First-principles data

VMoB3 (Cmcm, orthorhombic) was studied in DFT-r2SCAN, where its reflectance at a wavelength of 450 nm equals 59 %, its reflectance at a wavelength of 550 nm equals 58 %, its reflectance at a wavelength of 633 nm equals 60 % and its reflectance at a wavelength of 650 nm equals 60 %.

Within DFT-r2SCAN, La2IrPdSi4 (Amm2, orthorhombic) is found to have a reflectance at a wavelength of 450 nm of 43 %, a reflectance at a wavelength of 550 nm of 47 %, a reflectance at a wavelength of 633 nm of 50 % and a reflectance at a wavelength of 650 nm of 50 %.